DFT results

GGA-PBEsol predicts that Ta2ScYO8 (space group P1) (remark: doubtful: the cell and its end members may not have kept one structure) has an energy of mixing ΔE_mix (reference states: ScTaO4 and YTaO4, both in space group Pc) of 33.87 meV atom⁻¹.